monoclinic ZrO2 (space group P21/c), In on Zr's site, charge -1, no free-carrier scattering, 1e20 defects/cm³, 300 K, relaxation-time approximation | HSE06 (partly with r2SCAN force constants) + T-matrix and Boltzmann transport (remark: the same calculation in r2SCAN missed its lab check on dopants that give free carriers; the defect's scattering is probably a little low; the host's anharmonic force constants fit less well than usual) | phonon mean free path (below which 50% of the heat is carried) 26 nm
ZnInGaO$_4$ (IGZO) (space group R3m, no. 160), substitutional Li on the Ga site, modeled as ordered, q = -2 defects at 1E20/cm³, 300 K, single-mode relaxation-time approximation, no phonon scattering by electrons or holes | PBEsol (partly with r2SCAN force constants) + T-matrix and Boltzmann transport (remark: the same calculation in r2SCAN missed its lab check on dopants that give free carriers; the defect's scattering is probably a little low; the real, disordered material conducts heat much less well) | phonon mean free path (below which 50% of the heat is carried) 180 nm